First-principles data

At the PBEsol+SOC level, CHf3N3Zr in Pm-3m shows an average DOS within approximately ±0.2 eV of the Fermi level of 0.281 states/eV per atom.
According to PBEsol, Pd2Ti in I4/mmm (ε_[001] = -2%, uniaxial) has an average DOS within approximately ±0.2 eV of the Fermi level of 0.702 states/eV per atom, an avg. Fermi velocity v_F of 3.186 10⁵ m/s, an E(ε) − E(0) of 2.897 meV per atom and a stress along the uniaxial loading direction (positive for tension) of -3.271 GPa.
According to r²SCAN+D3(BJ), CuO4Sr2 in I4/mmm (at 16 gigapascals) has an average DOS within approximately ±0.2 eV of the Fermi level of 0.161 states/eV per atom.
At the r²SCAN+rVV10 level, Ba2BrSb in P4/mmm (at the lattice parameters of Sr2SbBr) shows an average DOS within approximately ±0.2 eV of the Fermi level of 0.111 states/eV per atom.
According to HSE06, GaLi2 in Cmcm (uniaxial ε_[010] = +2%, ε_⊥ = 0) has an average DOS within approximately ±0.2 eV of the Fermi level of 0.199 states/eV per atom, an E(ε) − E(0) of 1.065 meV per atom and a stress along the uniaxial loading direction (positive for tension) of 1.007 GPa.
According to optB88-vdW, Rh3V in Pm-3m has an average DOS within approximately ±0.2 eV of the Fermi level of 0.639 states/eV per atom and an avg. Fermi velocity v_F of 4.708 10⁵ m/s.
At the PBEsol level, Co2Sn3 in P-3m1 (at the lattice parameters of Co2In3) shows an average DOS within approximately ±0.2 eV of the Fermi level of 0.499 states/eV per atom.
According to r2SCAN, B4Cr in Immm (ε_[100] = +1.6%, uniaxial) has an average DOS within approximately ±0.2 eV of the Fermi level of 0.121 states/eV per atom, an E(ε) − E(0) of 2.722 meV per atom and a stress along the uniaxial loading direction (positive for tension) of 7.293 GPa.
According to HISS, Ca2PbSb2 in Immm has an average DOS within approximately ±0.2 eV of the Fermi level of 0.257 states/eV per atom, a G_H of 23.96 GPa, a Hill Young's modulus E_H of 60.75 GPa, a VRH Poisson's ratio of 0.268, a speed of sound (longitudinal, polycrystalline) of 3.606 km/s and a transverse elastic wave velocity in the polycrystal of 2.031 km/s.
According to LDA, AgCuIn2Ni2 in P3m1 (-1% (11-20) biaxial strain) has an average DOS within approximately ±0.2 eV of the Fermi level of 0.453 states/eV per atom, an E(ε) − E(0) of 1.702 meV per atom and an average in-plane stress (tensile positive) of -2.079 GPa.
According to optB88-vdW, Zr3S3Se2Te in P3m1 has an average DOS within approximately ±0.2 eV of the Fermi level of 0.202 states/eV per atom.
At the r2SCAN level, NbRh in P2_1/m shows an average DOS within approximately ±0.2 eV of the Fermi level of 0.692 states/eV per atom, an avg. Fermi velocity v_F of 4.816 10⁵ m/s, an unscreened plasma energy averaged over polarisation directions of 5.715 eV and a direction-averaged resistivity scaling figure of merit (ρ_0λ) of 8.647 10⁻¹⁶ Ω m².
At the HSE12s+SOC level, Pd3PtGe4 in Pm shows an average DOS within approximately ±0.2 eV of the Fermi level of 0.248 states/eV per atom.
According to r²SCAN-L, Mo4AuC2As in P-6m2 (on the lattice of Ta4AuC2As) has an average DOS within approximately ±0.2 eV of the Fermi level of 0.685 states/eV per atom.
At the LAK level, NbCu3 in I4/mmm (on the lattice of NbAl3) shows an average DOS within approximately ±0.2 eV of the Fermi level of 0.941 states/eV per atom and an avg. Fermi velocity v_F of 2.877 10⁵ m/s.
At the PBEsol+D3(BJ) level, BaSrZn2 in P4/mmm shows an average DOS within approximately ±0.2 eV of the Fermi level of 0.653 states/eV per atom and an avg. Fermi velocity v_F of 4.911 10⁵ m/s.
According to rSCAN, Hg2Li2PSb in R3m (ε_[1-100] = -0.5%, uniaxial) has an average DOS within approximately ±0.2 eV of the Fermi level of 0.065 states/eV per atom.
According to r2SCAN, Al2NbRh4Ti in Pmm2 (at the lattice parameters of TiNbCo4Al2) (remark: doubtful: the average over energy may be far from the value at the Fermi level itself, and can even change the other way) has an average DOS within approximately ±0.2 eV of the Fermi level of 0.586 states/eV per atom.
At the HSE06 level, CeZn2GaAl in Imm2 shows an average DOS within approximately ±0.2 eV of the Fermi level of 0.202 states/eV per atom, a DOS spin polarization near E_F of -0.28 % and a largest on-site spin moment of 0.991 Bohr magnetons.
According to HSE06, TaZnGaMg in I-4m2 (on the lattice of TaZnGaAl) has an average DOS within approximately ±0.2 eV of the Fermi level of 0.519 states/eV per atom and an avg. Fermi velocity v_F of 4.842 10⁵ m/s.
At the MS0 level, Heusler AlCu2Ti (-1.6% (001) biaxial strain) shows an average DOS within approximately ±0.2 eV of the Fermi level of 0.385 states/eV per atom, an avg. Fermi velocity v_F of 5.394 10⁵ m/s, an E(ε) − E(0) of 3.142 meV per atom and an average in-plane stress (tensile positive) of -2.583 GPa.
According to r²SCAN+rVV10, Co3Ni2Pd in P-6m2 has an average DOS within approximately ±0.2 eV of the Fermi level of 0.930 states/eV per atom, a DOS spin polarization near E_F of -70.13 % and a largest on-site spin moment of 2.031 Bohr magnetons.
At the HSE06 level, Au2CaGe2Y in P-3m1 shows an average DOS within approximately ±0.2 eV of the Fermi level of 0.440 states/eV per atom, a G_H of 38.84 GPa, a Hill Young's modulus E_H of 98.81 GPa, a C11 of 165.6 GPa, a C12 of 61.85 GPa and a C13 of 50.07 GPa.
According to vdW-DF2, Mn2YZn in R3m has an average DOS within approximately ±0.2 eV of the Fermi level of 0.771 states/eV per atom, an avg. Fermi velocity v_F of 2.569 10⁵ m/s and a largest on-site spin moment of 0.000 Bohr magnetons.